First-principles data

compound	symmetry	case	method	remark	result
Sb2Si3O9	P63/m	-	r2SCAN+D4	-	heat of formation -2.48 eV atom⁻¹
Y3GaN	Pm-3m	-	DFT-PBEsol	-	heat of formation -1.09 eV atom⁻¹
Hf5ZrN6	P63/mcm	-	DFT (r2SCAN)	-	volume per atom 11.7 Å^3/atom
Ba2(O2)F2	C2/m	-	r2SCAN+rVV10	-	heat of formation -3.18 eV atom⁻¹
GaCrO3(0001) surface	R-3	-	DFT (r2SCAN)	-	surface energy σ 1.19 J m⁻²
ScZr5N4	C2/m	-	DFT-PBEsol	-	theoretical density 6.54 g cm⁻³; energy relative to the most stable decomposition products 56 meV atom⁻¹; electronic DOS g(E_F) 0.58 per eV per atom
ordered Ga0.2Al0.8Sb	Imm2	-	an optimally tuned hybrid (PBE-based, with a spin-orbit correction)	-	calculated difference between the minimum direct gap and the fundamental gap with the optimally tuned hybrid functional 0.33 eV
ordered Mg0.75Cd0.25S	I-42m	-	r2SCAN+rVV10	-	net magnetization 0.00 μB/atom
HfZr2C2(001) surface	C2/m	-	DFT (r2SCAN)	-	surface energy σ 2.44 J m⁻²
CaZnBi2	I4/mmm	-	r2SCAN+rVV10	-	volume per atom 27.1 Å^3/atom
Cs3Ca2I2Cl5	I4/mmm	-	DFT (r2SCAN)	-	net magnetization 0.00 μB/atom
cubic HfO2(110) surface	-	-	DFT (r2SCAN)	perhaps lowered by a distortion	surface energy σ 1.38 J m⁻²
ordered Sn0.125Ge0.875Te	R3m	N atom occupying a Te lattice site (N_Te)	a hydrogen-like model (on r2SCAN+rVV10's band mass)	a hydrogen-like estimate	deepest defect energy level (above the VBM or below the CBM, whichever is closer) 0.00 eV; N acceptor binding energy measured from the VBM 0.00 eV
Pd5S2	C2/c	-	DFT (r2SCAN)	-	net magnetization 0.00 μB/atom
TaPd5Au2	I4/mmm	-	DFT (r2SCAN)	-	theoretical density 14.59 g cm⁻³; energy relative to the most stable decomposition products -8 meV atom⁻¹; cohesive energy per atom 4.73 eV atom⁻¹; electronic DOS g(E_F) 0.37 per eV per atom
BaBi2O6	P-31m	-	r2SCAN+rVV10	-	theoretical density 6.98 g cm⁻³; energy relative to the most stable decomposition products 8 meV atom⁻¹; cohesive energy per atom 4.26 eV atom⁻¹